Calculated properties

Ga3NiIr2Ti3 (P-62m) by DFT (r2SCAN) → heat of formation -0.81 eV per atom
Mn2BiS (R-3m) by DFT (r2SCAN) → heat of formation -0.46 eV per atom
MgOF (C2/m) by hybrid DFT (HSE06) → heat of formation -2.60 eV per atom
KAgO2 (Pmmm) by DFT-LDA → heat of formation -0.98 eV per atom
CuMgTe2 (Amm2) by hybrid DFT (HSE06) → heat of formation -0.42 eV per atom
BiHAt2 (P6_3/mmc) by optB86b-vdW (remark: doubtful: it includes the strain energy of another functional's geometry) → heat of formation -0.14 eV per atom
VHfB2 (Amm2) by DFT (r2SCAN) → heat of formation -0.77 eV per atom
ThCaRbCsSe4 (P2/m) by r2SCAN+rVV10 → heat of formation -1.95 eV per atom
CoW2 (Cmmm) by DFT (r2SCAN) → heat of formation 0.31 eV per atom
CsBH4 (F-43m) by RPA@r2SCAN → heat of formation -0.45 eV per atom [experiment: CsBH4 (Fm-3m): formation enthalpy -264 kJ/mol (298 K)]
MoNi (Pmma) by RPA@r2SCAN → heat of formation 0.00 eV per atom
Cr5V3 (P4/mmm) by DFT (PBEsol) → heat of formation -0.09 eV per atom
CdCu2GeSeSTe2 (Cm) by MACE-MPA-0 (machine-learned potential) → heat of formation -0.28 eV per atom
ordered Ga0.8Al0.2P (I-4m2) by DFT (r2SCAN) → heat of formation -0.57 eV per atom
ordered FeTaTe2.5Se0.5 (Pm) by rev-vdW-DF2 (remark: doubtful: it includes the strain energy of another functional's geometry) → heat of formation -0.28 eV per atom
GaNiIrBa (R3m) by DFT (r2SCAN) → heat of formation -0.36 eV per atom